Calculated properties

Calculations on Ba$_{2}$CuP$_{2}$O$_{8}$ (100) (C2/m) (terminated by a half-occupied layer of Cu over O) with r2SCAN meta-GGA yield a magnetic moment within the atomic spheres of the uppermost Cu atoms of 0.60 Bohr magnetons. With r2SCAN+U, we obtain for the (001) surface of Sr2FeO3F (P4/nmm) (ending in F over Sr) a magnetic moment within the atomic spheres of the uppermost Fe atoms of 3.80 Bohr magnetons.